First-principles data

| Crystal | Symmetry | Functional | Result |
|---|---|---|---|
| AuGeS | Pca21 | r2SCAN | germanium electric field gradient (Vzz) 1.88 ×10²¹ V/m²; ηQ(Ge) 0.61; magnitude of CQ(Ge) 8.92 MHz; max. NQR freq. (Ge) 1.44 MHz; sulfur electric field gradient (Vzz) -4.94 ×10²¹ V/m²; ηQ(S) 0.41 |
| trigonal Fe2BiBa3O8 | P-3m1 | r2SCAN+U | bismuth electric field gradient (Vzz) -2.22 ×10²¹ V/m²; ηQ(Bi) 0.00; magnitude of CQ(Bi) 22.6 MHz; max. NQR freq. (Bi) 3.77 MHz; iron electric field gradient (Vzz) -9.26 ×10²¹ V/m²; ηQ(Fe) 0.00 |
| Fr2MoOF5 | I4mm | r2SCAN+U | oxygen electric field gradient (Vzz) -5.46 ×10²¹ V/m²; ηQ(O) 0.00; magnitude of CQ(O) 3.38 MHz; max. NQR freq. (O) 1.01 MHz |
| monoclinic CoY2F8 | C2/m | r2SCAN+U | yttrium electric field gradient (Vzz) 8.18 ×10²¹ V/m²; ηQ(Y) 0.59; cobalt electric field gradient (Vzz) -9.89 ×10²¹ V/m²; ηQ(Co) 0.42; magnitude of CQ(Co) 100 MHz; max. NQR freq. (Co) 21.1 MHz |
| orthorhombic Fe6V5Nb | Cmmm | r2SCAN | niobium electric field gradient (Vzz) 0.63 ×10²¹ V/m²; ηQ(Nb) 0.45; magnitude of CQ(Nb) 4.89 MHz; max. NQR freq. (Nb) 0.801 MHz |
| orthorhombic Na2MgPO4F | Pbcn | r2SCAN | magnesium electric field gradient (Vzz) 0.35 ×10²¹ V/m²; ηQ(Mg) 0.80; magnitude of CQ(Mg) 1.68 MHz; max. NQR freq. (Mg) 0.458 MHz; phosphorus electric field gradient (Vzz) -1.65 ×10²¹ V/m²; ηQ(P) 0.40 |
| orthorhombic MgTl2NaBr5 | Cmc21 | r2SCAN+rVV10 | sodium electric field gradient (Vzz) -1.12 ×10²¹ V/m²; ηQ(Na) 0.51; magnitude of CQ(Na) 2.83 MHz; max. NQR freq. (Na) 1.47 MHz; magnesium electric field gradient (Vzz) 0.40 ×10²¹ V/m²; ηQ(Mg) 0.69 |
| PbTiS3 | Pnma | r2SCAN | lead electric field gradient (Vzz) -16.0 ×10²¹ V/m²; ηQ(Pb) 0.85; titanium electric field gradient (Vzz) -2.16 ×10²¹ V/m²; ηQ(Ti) 0.13; magnitude of CQ(Ti) 12.9 MHz; max. NQR freq. (Ti) 2.75 MHz |